First-principles data

hybrid DFT (HSE06) run on RhNiSi4 in R-3m, (11-20) facet, film 3.9 angstroms in thickness finished: work function = 4.69 eV
DFT (r2SCAN) run on MgIn2Ga2 in P4/mbm, (100) facet, film 7.2 angstroms in thickness finished: work function = 4.08 eV
DFT-PBEsol run on V3Fe2 in P4/mmm, (110) facet, film 8.1 angstroms in thickness finished: work function = 4.63 eV
HISS run on La8Al2Ge in C2/m, (001) facet, film 20.1 angstroms in thickness finished: work function = 2.71 eV